1. TaVO5 [P21/c]: r2SCANh calculated E_gap 2.94 eV
2. IrGe [Pnma], (101) surface: r²SCAN specific surface energy 1.76 J m⁻²
3. BaLa₂₄As₂₃ [I4/mmm]: r2SCAN+rVV10 net spin moment 0.00 μB/atom
4. Cs₄MgS₃ [P2₁]: HSE06 calculated E_gap 3.36 eV
5. Zr2NiPdSn2 [P-4m2]: r²SCAN calculated E_gap 0.29 eV
6. Cd3ZnO4 [P-43m], ion: O, by: vacancy, directions: 3: HSE06 (on a learned potential's structures, which DFT didn't relax again where its forces were small, with any size correction from that potential's own relaxations, and in HSE06's lattice) (remark: here with no correction for the supercell's size) Em(V_O) for 3D percolation (HSE06) 0.96 eV
7. Mo₁₃C₁₀ [Immm], (001) facet: r²SCAN specific surface energy 1.34 J m⁻²
8. Fe2AlSi [Fm-3m], (110) surface: r²SCAN specific surface energy 1.89 J m⁻²